Calculated properties

When ordered KIn$_{0.5}$Ga$_{0.5}$Sn$_2$ (space group P2$_1$, monoclinic) is calculated with Boltzmann equation in r2SCAN+rVV10, the off-diagonal share of the lattice thermal conductivity at room temperature from r2SCAN Boltzmann transport is 10.90 %, the lattice thermal conductivity anisotropy ratio κ$_{max}$/κ$_{min}$ at room temperature (BTE, r2SCAN) is 1.07, the minimum over directions of the lattice thermal conductivity κ$_l$ at room temperature from r2SCAN Boltzmann transport is 1.37 W/m·K, the ⟨Γ/ω⟩ (phonon BTE, r2SCAN, 300 K) is 2.43 % and the isotropic average of the lattice thermal conductivity tensor at room temperature (Boltzmann transport, r2SCAN meta-GGA) is 1.41 W/m·K.